{"formula": "zinc-blende SiGe", "sg": "F-43m", "case": "(110) surface, 9.8 Å film, hydrogen-capped", "xc": "optB88-vdW", "remark": "doubtful: it includes the strain energy of another functional's geometry", "excess energy per unit surface area vs. the bulk and free H₂ molecules [J m-2]": 0.267}
{"formula": "ordered Ge₀.₇₅Si₀.₂₅", "sg": "P3m1", "case": "(11-20) surface plane, 5.9 Å film, hydrogen-capped", "xc": "LDA", "remark": "doubtful: it includes the strain energy of another functional's geometry", "excess energy per unit surface area vs. the bulk and free H₂ molecules [J m-2]": 0.128}
{"formula": "4H-Ge", "sg": "P6₃/mmc", "case": "(0001) surface plane, 6.6 Å film, hydrogen-capped", "xc": "MACE-MPA-0 (machine-learned potential)", "excess energy per unit surface area vs. the bulk and free H₂ molecules [J m-2]": 0.300}
{"formula": "ordered Sn₀.₂₅Ge₀.₇₅", "sg": "P-3m1", "case": "(10-10) surface plane, 14.4 Å film, hydrogen-capped", "xc": "r2SCAN+D3(BJ)-ATM", "remark": "doubtful: it includes the strain energy of another functional's geometry", "excess energy per unit surface area vs. the bulk and free H₂ molecules [J m-2]": 0.352}
{"formula": "ordered Sn₀.₂₅Si₀.₂₅Ge₀.₅", "sg": "I-42d", "case": "(110) surface plane, 4.2 Å film, hydrogen-capped", "xc": "LDA", "excess energy per unit surface area vs. the bulk and free H₂ molecules [J m-2]": 0.148}
{"formula": "lonsdaleite (C)", "sg": "P6₃/mmc", "case": "(10-10) surface plane, 6.5 Å film, hydrogen-capped", "xc": "PET-MAD-S 1.6 (machine-learned potential)", "excess energy per unit surface area vs. the bulk and free H₂ molecules [J m-2]": -0.639}
{"formula": "SnSi2Ge3", "sg": "Imm2", "case": "(010) surface, 18.0 Å film, hydrogen-capped", "xc": "LDA", "excess energy per unit surface area vs. the bulk and free H₂ molecules [J m-2]": 0.202}
{"formula": "GeSiSn", "sg": "P3m1", "case": "(11-20) surface plane, 4.2 Å film, hydrogen-capped", "xc": "PBEsol", "excess energy per unit surface area vs. the bulk and free H₂ molecules [J m-2]": 0.263}
{"formula": "zinc-blende Sn₀.₅Ge₀.₅", "case": "(110) surface plane, 8.8 Å film, hydrogen-capped", "xc": "LDA", "remark": "doubtful: it includes the strain energy of another functional's geometry", "excess energy per unit surface area vs. the bulk and free H₂ molecules [J m-2]": 0.288}
{"formula": "ordered Ge₀.₁₂₅Si₀.₈₇₅", "sg": "Cmm2", "case": "(010) surface plane, 19.0 Å film, hydrogen-capped", "xc": "LDA", "remark": "doubtful: it includes the strain energy of another functional's geometry", "excess energy per unit surface area vs. the bulk and free H₂ molecules [J m-2]": 0.259}
{"formula": "α-Sn", "sg": "Fd-3m", "case": "(110) surface plane, 9.5 Å film, hydrogen-capped", "xc": "PET-OMat-S (machine-learned potential)", "excess energy per unit surface area vs. the bulk and free H₂ molecules [J m-2]": 0.410}
{"formula": "GeSi3", "sg": "P2/m", "case": "(001) surface, 6.7 Å film, hydrogen-capped", "xc": "r²SCAN", "remark": "doubtful: it includes the strain energy of another functional's geometry", "excess energy per unit surface area vs. the bulk and free H₂ molecules [J m-2]": 0.230}
{"formula": "Si", "case": "(001) surface plane, 8.2 Å film, hydrogen-capped", "xc": "r2SCAN+rVV10", "remark": "doubtful: it includes the strain energy of another functional's geometry", "excess energy per unit surface area vs. the bulk and free H₂ molecules [J m-2]": 0.611}
{"formula": "ordered Si₀.₅Ge₀.₂₅Sn₀.₂₅", "sg": "R3m", "case": "(11-20) surface plane, 8.2 Å film, hydrogen-capped", "xc": "PBE", "remark": "doubtful: the reference from which the result counts may be unsound", "excess energy per unit surface area vs. the bulk and free H₂ molecules [J m-2]": 0.121}
{"formula": "Si₂Sn", "sg": "P3m1", "case": "(11-20) surface plane, 8.2 Å film, hydrogen-capped", "xc": "PBEsol", "excess energy per unit surface area vs. the bulk and free H₂ molecules [J m-2]": 0.164}
{"formula": "ordered Sn₀.₂₅Si₀.₇₅", "sg": "P3m1", "case": "(11-20) surface plane, 8.0 Å film, hydrogen-capped", "xc": "LDA", "remark": "doubtful: it includes the strain energy of another functional's geometry", "excess energy per unit surface area vs. the bulk and free H₂ molecules [J m-2]": 0.004}
{"formula": "4H-CSi", "case": "(10-10) surface plane, 10.7 Å film, hydrogen-capped", "xc": "MACE-MPA-0 (machine-learned potential)", "excess energy per unit surface area vs. the bulk and free H₂ molecules [J m-2]": -0.388}
{"formula": "SiSn", "sg": "F-43m", "case": "(110) surface, 12.7 Å film, hydrogen-capped", "xc": "PET-OMAD-S (machine-learned potential)", "excess energy per unit surface area vs. the bulk and free H₂ molecules [J m-2]": 0.305}
{"formula": "GeSi₅", "sg": "Imm2", "case": "(010) surface plane, 17.4 Å film, hydrogen-capped", "xc": "PBEsol", "excess energy per unit surface area vs. the bulk and free H₂ molecules [J m-2]": 0.182}
{"formula": "GeSi₃Sn₂", "sg": "Imm2", "case": "(100) surface plane, 6.1 Å film, hydrogen-capped", "xc": "PET-OMat-S (machine-learned potential)", "excess energy per unit surface area vs. the bulk and free H₂ molecules [J m-2]": 0.115}
{"formula": "Ge₂Si", "sg": "C2/m", "case": "(100) surface plane, 11.9 Å film, hydrogen-capped", "xc": "PBEsol", "excess energy per unit surface area vs. the bulk and free H₂ molecules [J m-2]": 0.285}
{"formula": "Ge₄SiSn", "sg": "P3m1", "case": "(11-20) surface plane, 8.3 Å film, hydrogen-capped", "xc": "PET-OMat-S+D3(BJ) (machine-learned potential)", "excess energy per unit surface area vs. the bulk and free H₂ molecules [J m-2]": 0.335}
{"formula": "Ge₃SiSn₂", "sg": "Imm2", "case": "(100) surface plane, 4.2 Å film, hydrogen-capped", "xc": "PBE", "remark": "doubtful: it includes the strain energy of another functional's geometry", "excess energy per unit surface area vs. the bulk and free H₂ molecules [J m-2]": 0.323}